Computed values

HSE06 run on monoclinic (P21/c) Hf0.75Zr0.25O2 with La on 12.5% of the cation sites and compensating vacancies on 3.12% of the O sites, stress-free, one quasi-random Hf21Zr7La4O62 cell (remark: not checked against measurements) finished: calculated band gap (counting any defect levels) = 5.24 eV
HSE06 run on substitutional I on the Se site in freestanding 1T-PtSe2 monolayer (remark: a hybrid suits the metal reservoir poorly; not checked against measurements) finished: formation energy when neutral (from solid I and solid Se) = 1.11 eV
PBEsol run on amorphous SiO2 with 4.1 OH/nm², band of the bend of OH bonded to Si (mixed with the Si-O stretch of OH bonded to Si; motion of the slab's own bonds; the lower in wavenumber of 2 such; one mode per cell) at the reacting site before the step O-H* + SiHCl3 → O-SiHCl2* + HCl, cell area 1.5 nm² (remark: not checked against measurements; one small patch, and a learned potential made the glass; less sure, as it couples to atoms that were held) finished: infrared intensity (per cell, field normal to the surface) = 21 km/mol
r2SCAN + transition-state theory with r2SCAN vibrations run on TiSi in Pnma, 0.2 at.% excess Si (remark: this method missed its lab check on diffusion in compounds; leaves out a mechanism that could be faster; a lower path may exist) finished: Arrhenius activation energy at 300 °C of the net-transport (not tracer) diffusivity of whole formula units (along a) = 3.51 eV, log10 of the net-transport (not tracer) diffusivity of whole formula units in cm²/s at 100 °C (along a) = -51.0, log10 of the net-transport (not tracer) diffusivity of whole formula units in cm²/s at 300 °C (along a) = -34.5, log10 of the net-transport (not tracer) diffusivity of whole formula units in cm²/s at 400 °C (along a) = -29.9, prefactor of the net-transport (not tracer) diffusivity of whole formula units (along a) = 0.0002 cm²/s, activation volume of the net-transport (not tracer) diffusivity of whole formula units (along a) = 1.37 atomic volumes
r2SCAN-D4/SMD//B3LYP-D4 run on aqueous reaction of water with Si(NH2)3-NHSiH3 (a model cluster for silicon nitride) that breaks the Si–N bond with the help of H2PO4⁻, explicit solvation by 3 further H2O, 1 mol dm⁻³ etchant, associative mechanism as an alternative to the lowest route found (remark: this method missed its lab check; ωB97M-V's Si-N barriers are far below those from measured etch rates) finished: Gibbs energy barrier at 25 °C (largest rise from the reactants or any minimum reached first) = 39.1 kJ/mol
RPBE//rev-vdW-DF2 run on the reaction cyclo[C(CHC)CCCHCHCH]* → CCHCHCHC(C)CHC* on Ru(10-11) (remark: the barrier may be far too high, as the path may not begin at the reactant's lowest pose) finished: activation barrier from the adsorbed reactant = 0.73 eV
r2SCAN on r2SCAN+rVV10 geometries run on bare, unpassivated amorphous InGaZnO4, Mo atom (bonded to 2 O and 2 Cl, and to 2 O of the surface) of intact adsorbed MoO2Cl2, coverage = 0.86/nm2 (remark: one small patch, and a learned potential made the glass; partly dissociated, with a bond stretched by over 18%; at best metastable, as a reacted form is lower) finished: Bader charge of Mo (ground state) = 2.60 e
LDA on r2SCAN+rVV10 geometries run on V_O at the 180° (110) domain wall in orthorhombic Pca2_1 Hf0.5Zr0.5O2, with the tetragonal pattern reversed and the polar layers in register, cations ordered in planes that alternate along c, charge 0, defect at (0.25, 0.25, 0.25) of the non-polar parent's cell, 4-fold O site, one defect per 74 Å² of wall, wall moving with oxygen crossing the cation plane (remark: not checked against measurements; depends on the cell's width) finished: barrier for the wall to step through the defect (easier direction) = 0.213 eV, barrier for the wall to step through the defect (harder direction) = 0.278 eV, highest overall climb for the wall to pass the defect (easier direction) = 0.310 eV, highest overall climb for the wall to pass the defect (harder direction) = 0.347 eV, barrier for the same area of wall without the defect = 0.257 eV